First-principles data

compound & system & method & remark & ε$_∞$ along a & electronic dielectric constant ε$_∞$ along b & clamped-ion dielectric constant in the c direction \\
\hline
anatase TiO2 with 3 Ge for Ti in 8 formula units & one quasi-random cell, stress-free, space group P2, the ideal anatase cell's axes a ≤ b & PBEsol on r²SCAN+rVV10 geometries & this method missed its lab check & 5.64 & 5.64 & 5.58 \\
perovskite compound YAlO$_3$ & equilibrium Pnma lattice, pseudocubic axes a, b, c from shortest to longest & r²SCAN+rVV10 & not checked against measurements; from finite fields, so perhaps 2-3% low & 3.78 & 3.88 & 3.88 \\
perovskite compound BaZrO$_3$ & I4/mcm phase, no external stress, a ≤ b ≤ c in pseudocubic notation & r²SCAN+rVV10 & not checked against measurements; its symmetry isn't settled; from finite fields, so perhaps 2-3% low & 4.48 & 4.49 & 4.50 \\
Y/F co-substituted rutile TiO$_2$ (1 Ti-site Y and 1 O-site F per 8 f.u.) & most stable ordering identified (Cm), optimized at zero stress, undistorted rutile axes labeled so that a ≤ b & LDA & the same calculation in PBEsol on the r2SCAN+rVV10 structure missed its lab check & 6.26 & 6.26 & 7.06 \\
rutile TiO2 with 2 Dy for Ti and 1 O vacancy in 16 formula units & lowest arrangement found, stress-free, space group P1, the ideal rutile cell's axes a ≤ b & LDA & the same calculation in PBEsol on the r2SCAN+rVV10 structure missed its lab check; the rutile cell is partly reconstructed; the rutile cell can't hold a distortion that may lower it & 6.40 & 6.30 & 7.26 \\
(100)-oriented TiO$_2$/SiO$_2$ superlattice in the rutile structure & 1 and 1 cation planes in turn, stress-free, space group Cmmm, the ideal rutile cell's axes & LDA & the same calculation in PBEsol on the r2SCAN+rVV10 structure missed its lab check & 5.25 & 5.25 & 6.56 \\
TiO$_2$ anatase & film orientation: (001), biaxial strain: -0.5%, space group: I41/amd, axes: ideal anatase cell with a ≤ b & LDA & the same calculation in PBEsol on the r2SCAN+rVV10 structure missed its lab check & 6.89 & 6.89 & 6.25 \\
oxygen-deficient Y-doped rutile TiO$_2$ (2 Ti-site Y and 1 O vacancy in 8 f.u.) & most stable configuration found, (110)-oriented film, 0% in-plane biaxial strain, Imm2 symmetry, axes of the ideal rutile cell (a ≤ b) & LDA & the same calculation in PBEsol on the r2SCAN+rVV10 structure missed its lab check; for one orientation of the dopants & 5.41 & 5.41 & 6.00 \\
rutile modification of TiO$_2$ & (100) film clamped to the lattice of IrO2, space group Pnn2, the ideal rutile cell's axes & LDA & the same calculation in PBEsol on the r2SCAN+rVV10 structure missed its lab check & 7.45 & 7.35 & 7.41 \\
perovskite LaScO3 & (001) film at +2% biaxial strain, space group P21/m, pseudocubic axes a ≤ b & PBEsol on r²SCAN+rVV10 geometries & this method missed its lab check & 4.97 & 5.12 & 5.12 \\
Be-alloyed rock-salt MgO containing 4 Be in place of Mg per 16 formula units & one quasi-random cell, (111) film clamped to the lattice of TiN, space group P1, pseudocubic axes a ≤ b ≤ c & PBEsol & the same calculation in PBEsol on the r2SCAN+rVV10 structure missed its lab check; for one orientation of the dopants & 3.19 & 3.20 & 3.19 \\
Ruddlesden-Popper form of Ba$_3$Ti$_2$O$_7$ & (001) film at 0% biaxial strain, space group Fmm2, the ideal Ruddlesden-Popper cell's axes a ≤ b & LDA & the same calculation in PBEsol on the r2SCAN+rVV10 structure missed its lab check & 5.75 & 5.75 & 5.50 \\
Hf-doped rutile TiO$_2$ (5 Hf replacing Ti in 8 formula units) & orthorhombic Imm2, single SQS, no external stress, in the ideal rutile basis with b ≥ a & PBEsol & the same calculation in PBEsol on the r2SCAN+rVV10 structure missed its lab check & 5.29 & 5.29 & 6.15 \\
W-doped rutile TiO$_2$ (2 W on Ti sites and 1 Ti vacancy per 8 formula units) & lowest-energy configuration found, zero stress, space group C2/m, axes of the ideal rutile cell with a ≤ b & LDA & the same calculation in PBEsol on the r2SCAN+rVV10 structure missed its lab check & 6.92 & 6.92 & 7.17 \\
rutile modification of TiO$_2$ & (101) film strained 50% of the way to the lattice of RuO2, space group P21/c, the ideal rutile cell's axes & LDA & the same calculation in PBEsol on the r2SCAN+rVV10 structure missed its lab check & 7.55 & 7.43 & 8.83 \\
oxygen-deficient Mg-doped rutile TiO$_2$ (1 Ti-site Mg and 1 O vacancy in 8 f.u.) & film orientation: (110), biaxial strain: -2%, space group: Cm, configuration: lowest in energy found, axes: ideal rutile cell with a ≤ b & PBEsol & the same calculation in PBEsol on the r2SCAN+rVV10 structure missed its lab check; for one orientation of the dopants & 5.85 & 5.85 & 6.64 \\
anatase cell of 16 TiO$_2$ units in which lanthanum replaces 2 of the titanium atoms and 1 oxygen atom is missing & lowest in energy of the arrangements tried, cell shape and volume relaxed, space group P1, parent anatase cell axes with a ≤ b & PBEsol on r²SCAN+rVV10 geometries & this method missed its lab check; the anatase cell is partly reconstructed; functionals give different space groups & 6.42 & 6.04 & 5.80 \\
rutile TiO2 with 2 Nd for Ti and 1 O vacancy in 8 formula units & lowest arrangement found, stress-free, space group P1, the ideal rutile cell's axes a ≤ b & PBEsol & the same calculation in PBEsol on the r2SCAN+rVV10 structure missed its lab check; the rutile cell is partly reconstructed & 5.03 & 4.95 & 5.49 \\
Sn-doped rutile TiO$_2$ (1 Sn replacing Ti in 8 formula units) & coherent epitaxial (101) film on RuO$_2$ substrate, space group P$\bar{1}$, parent rutile axes & LDA & the same calculation in PBEsol on the r2SCAN+rVV10 structure missed its lab check; for one orientation of the dopants & 7.12 & 6.89 & 8.07 \\
Ba-doped SrTiO$_3$ perovskite (3 Ba replacing Sr per 4 f.u.) & lowest arrangement found, (111) film at +2% biaxial strain, space group Pm, pseudocubic axes a ≤ b ≤ c & PBEsol & the same calculation in PBEsol on the r2SCAN+rVV10 structure missed its lab check; for one orientation of the dopants & 5.74 & 5.72 & 5.72 \\
rutile TiO2 with 1 Zr for Ti in 8 formula units & (101) film clamped to the lattice of SnO2, space group P1, the ideal rutile cell's axes & PBEsol & the same calculation in PBEsol on the r2SCAN+rVV10 structure missed its lab check; for one orientation of the dopants & 6.07 & 6.05 & 7.78 \\
Ruddlesden-Popper Sr$_4$Ti$_3$O$_{10}$ with Ti-site Hf substitution (x = 1/2 per formula unit) & C2/m, zero stress, ideal RP cell axes, a ≤ b & PBEsol on r²SCAN+rVV10 geometries & this method missed its lab check & 5.45 & 5.45 & 5.28 \\
Hf-doped SrTiO$_3$ perovskite (1 Hf replacing Ti per 4 f.u.) & film orientation: (001), in-plane lattice: clamped to LaNiO$_3$, space group: P4, axes: pseudocubic with a ≤ b & LDA & the same calculation in PBEsol on the r2SCAN+rVV10 structure missed its lab check; for one orientation of the dopants & 5.72 & 5.72 & 5.33 \\
perovskite compound SrSnO$_3$ & (110) thin film at a biaxial misfit strain of +2%, Pnma symmetry, a ≤ b in pseudocubic notation & PBEsol on r²SCAN+rVV10 geometries & this method missed its lab check & 4.55 & 4.55 & 4.57 \\